Simulation summary

We ran DFT-PBEsol on sodium ozonide in P2_1 and found that its energy of formation is -0.56 eV per atom. When Y2ScAlO6 in R-3 is calculated with r2SCAN+rVV10, the energy of formation is -3.76 eV per atom. When Zr3AuGa5 in P-62m is calculated with PET-OMat-S (machine-learned potential) (remark: without LO-TO splitting), the top optical phonon is 218 cm⁻¹. We ran DFT-r2SCAN on Ir3Mg in Cmmm and found that its density is 17.31 g/cm³, its mean distance to the nearest neighbour is 2.731 Å, its lattice constant a is 5.462 Å, its lattice constant b is 7.718 Å, its lattice constant c is 2.735 Å and its mean distance from the Mg site to its 12 nearest neighbours is 2.732 Å. When aluminium arsenide in P4_2/mnm is calculated with DFT-HSE06, the computed smallest direct gap is 2.295 eV. In the lab, AlAs (F-43m) shows a smallest direct gap of 3.1 eV. We ran LDA (VWN) on ZrRh in Pnma (in the ZrAl lattice) and found that its density of states within about 0.2 eV of the Fermi level is 0.660 states/eV per atom. We ran rVV10 on beta-PbO in Pbcm (-0.5% biaxial strain in the (100) plane) and found that its lowest optical phonon at the zone centre (negative if imaginary) is 57.11 cm⁻¹. We ran DFT-PBEsol on Zr2AuCu in P4/mmm and found that its mean Fermi velocity is 2.590 10⁵ m/s, its shear modulus (Hill average) is 19.24 GPa, its Young's modulus (Hill average) is 55.20 GPa, its elastic constant C11 is 146.3 GPa, its elastic constant C12 is 137.2 GPa and its elastic constant C13 is 136.7 GPa. When Pb2Zn2BiSbF2 in P4mm is calculated with r2SCAN+rVV10+SOC, the volume is 21.9 Å³ per atom. When CuIn2AsSe2 in I-4m2 is calculated with DFT-r2SCAN, the lowest optical phonon at the zone centre (negative if imaginary) is 45.67 cm⁻¹. When NaAg3HfSe4 in P-43m is calculated with HISS, the computed band gap is 2.45 eV. When L11 PtCu in R-3m (+4.5% biaxial strain in the (11-20) plane) is calculated with optB88-vdW, the lowest optical phonon at the zone centre (negative if imaginary) is 75.65 cm⁻¹.